According to LAK on r2SCAN geometries, a-InGaZnO (In:Ga:Zn = 1:1:4) (no defects) (remark: such values missed their lab check; a learned potential made the glass) has an ensemble average of the mean ¹⁷O C_Q magnitude over 6 quenched structures of 2.90 MHz, an average absolute oxygen-17 quadrupole coupling constant C_Q (smallest of 6 quenched samples) of 2.82 MHz, an average magnitude of the ¹⁷O quadrupole coupling constant C_Q, highest of 6 melt-quenched structures of 3.00 MHz, a 1σ scatter of the mean absolute C_Q = e²qQ/h of ¹⁷O over 6 quenched samples of 0.06 MHz, a mean magnitude of the ⁶⁷Zn nuclear quadrupole coupling constant C_Q, averaged over 6 quenched samples of 20.4 MHz and a mean size of the quadrupole coupling C_Q of ⁶⁷Zn, lowest of 6 quenched samples of 18.6 MHz.